{"formula": "GaAlGe2Te2", "sg": "R3m", "case": "gap: HSE06, wavelength: 808, thickness: 500", "xc": "r2SCAN with independent particles and HSE06's gap, where absorption reaches 1 per μm", "remark": "0.53 eV above the gap", "photon energy at α = 1 × 10⁴ cm⁻¹ [eV]": 1.66}
{"formula": "Li6Ge2O7", "sg": "P-1, #2", "xc": "r2SCAN meta-GGA", "ΔHf [eV per atom]": -2.08}
{"formula": "BiPoF", "sg": "P-3m1", "xc": "r2SCAN+rVV10", "calculated band gap [eV]": 0.37}
{"formula": "Ni3In2Ga", "sg": "P6/mmm, #191", "xc": "r2SCAN meta-GGA", "volume per atom [Å³/atom]": 16.1}
{"formula": "NaCaBi", "sg": "F-43m", "xc": "HSE06 hybrid DFT", "calculated band gap [eV]": 1.54}
{"formula": "Rb2AgC3", "sg": "R3m", "xc": "r2SCAN meta-GGA", "high-frequency dielectric constant ε∞ (r2SCAN)": 2.74}
{"formula": "Gd4Ga2O", "sg": "I4/mmm, #139", "xc": "r2SCAN meta-GGA", "volume per atom [Å³/atom]": 23.9}
{"formula": "InReO4F2", "sg": "P-1", "xc": "r2SCAN+rVV10", "density [g/cc]": 5.81, "ΔE vs. competing phases [meV atom⁻¹]": 0, "crystal binding energy relative to isolated atoms [eV per atom]": 5.06}
{"formula": "LuNi4In", "sg": "F-43m, #216", "xc": "r2SCAN meta-GGA", "volume per atom [Å³/atom]": 13.8}
{"formula": "PbHgCl4", "sg": "I41/a", "xc": "HSE06+D3", "calculated smallest valence-to-conduction band separation at the same k-point [eV]": 4.19, "density [g/cc]": 5.67, "ΔE vs. competing phases [meV atom⁻¹]": 23}
{"formula": "PS4", "sg": "P1, #1", "xc": "r2SCAN+D4", "density [g/cc]": 2.10}
{"formula": "NaBa2BiH2", "sg": "Pnma, #62", "xc": "DD-r2SCANH with spin-orbit coupling", "calculated band gap [eV]": 1.80}
{"formula": "Sc2Ni2GeTe", "sg": "R-3m", "xc": "r2SCAN meta-GGA", "remark": "the magnetic order is undecided", "magnetization M [μ_B/atom]": 0.02}
{"formula": "PbNi3O6", "sg": "P-31m, #162", "xc": "r2SCAN+U", "calculated band gap [eV]": 0.55}
{"formula": "Li4CoFe3O8", "sg": "P-4m2, #115", "xc": "r2SCAN+U", "ΔHf [eV per atom]": -1.84}
{"formula": "CsV3GeSb4", "sg": "P6/mmm, #191", "xc": "r2SCAN meta-GGA", "magnetization M [μ_B/atom]": 0.00}
{"formula": "Zr2NbMo", "sg": "Cmmm, #65", "case": "ISPIN = 1", "xc": "r2SCAN meta-GGA", "volume per atom [Å³/atom]": 19.4}
{"formula": "CeTiS2", "sg": "P-3m1, #164", "xc": "GGA-PBE", "density [g/cc]": 5.53, "ΔE vs. competing phases [meV atom⁻¹]": 230, "crystal binding energy relative to isolated atoms [eV per atom]": 5.49, "Fermi-level density of states [per eV per atom]": 1.49}
{"formula": "Ba3MoB2O9", "sg": "Cm", "xc": "r2SCAN meta-GGA", "shear modulus [GPa]": 30, "Young's modulus [GPa]": 79}
{"formula": "K5AuSb2", "sg": "R-3m", "xc": "r2SCAN meta-GGA", "volume per atom [Å³/atom]": 36.7}
{"formula": "pentlandite Co8FeS8", "xc": "r2SCAN meta-GGA", "remark": "the magnetic order is undecided", "maximum on-site magnetic moment [μB]": 0.17, "Js [T]": 0.05, "magnitude of the spin polarization at the Fermi level [%]": 30, "energy advantage of parallel spin alignment over the best alternative arrangement [meV per magnetic atom]": 2}
{"formula": "GdPd2Pb", "sg": "Fm-3m, #225", "xc": "r2SCAN meta-GGA", "remark": "the crystal is unstable", "ΔE for Gd(s) release [eV per atom]": 1.47}
{"formula": "Sr2CaMgSn2", "sg": "Pmc21, #26", "xc": "HSE06 hybrid DFT", "calculated band gap [eV]": 0.37}
{"formula": "TiBeP", "sg": "P4/nmm", "xc": "r2SCAN meta-GGA", "ΔHf [eV per atom]": -0.69}
{"formula": "La2CuPtO6", "sg": "P21/c, #14", "xc": "r2SCAN meta-GGA", "ΔHf [eV per atom]": -2.26}
{"formula": "NaBeAs", "sg": "P4/nmm, #129", "xc": "HSE06 hybrid DFT", "calculated smallest valence-to-conduction band separation at the same k-point [eV]": 2.02}
{"formula": "Fe2IrTcO8", "sg": "P2, #3", "xc": "r2SCAN meta-GGA", "ΔHf [eV per atom]": -1.40}
{"formula": "gamma-MnO(OH)", "xc": "GGA-PBEsol", "calculated band gap [eV]": 0.91}
{"formula": "Li2NiVO4", "sg": "Cm, #8", "xc": "r2SCAN meta-GGA", "maximum on-site magnetic moment [μB]": 1.56, "Js [T]": 0.00, "energy advantage of parallel spin alignment over the best alternative arrangement [meV per magnetic atom]": -73}
{"formula": "CaLu2MgO5", "sg": "Cmcm, #63", "xc": "GGA-PBE", "ΔHf [eV per atom]": -3.14}
{"formula": "Rb2NaAu3Bi2", "sg": "R3m, #160", "xc": "HSE06 hybrid DFT", "calculated band gap [eV]": 1.07}
{"formula": "Mn3Fe2O2F8", "sg": "P21/c, #14", "xc": "r2SCAN+U", "density [g/cc]": 4.17, "ΔE vs. competing phases [meV atom⁻¹]": 28}